Simulation summary

LAK with a full core hole on r2SCAN geometries predicts that a random O atom in amorphous phase of In-Ga-Zn-O with 1:3:6 cation stoichiometry (without defects) (remark: such values missed their lab check; a learned potential made the glass) has a centroid of the O K-edge X-ray absorption spectrum from 528 to 548 eV, broadened by 1 eV, aligned to the experimental peak of ZnO and averaged over the 8 O sites coordinated by 2 Ga and 1 Zn of 538.64 eV, a centroid of the O K-edge X-ray absorption spectrum from 528 to 548 eV, broadened by 1 eV, aligned to the experimental peak of ZnO and averaged over the 3 O sites coordinated by 2 Ga and 2 Zn of 538.49 eV, a centroid of the O K-edge X-ray absorption spectrum from 528 to 548 eV, broadened by 1 eV, aligned to the experimental peak of ZnO and averaged over the 9 O sites coordinated by 1 Ga and 2 Zn of 538.65 eV, a centroid of the O K-edge X-ray absorption spectrum from 528 to 548 eV, broadened by 1 eV, aligned to the experimental peak of ZnO and averaged over the 9 O sites coordinated by 1 Ga and 3 Zn of 538.64 eV, a centroid of the O K-edge X-ray absorption spectrum from 528 to 548 eV, broadened by 1 eV, aligned to the experimental peak of ZnO and averaged over the 3 O sites coordinated by 1 In and 2 Ga of 538.61 eV and a center of gravity of the O K-edge absorption from 528 to 548 eV (mean of the 6 sites coordinated to 1 In, 1 Ga and 1 Zn, with 1 eV broadening, energy scale calibrated to the measured ZnO peak) of 538.40 eV.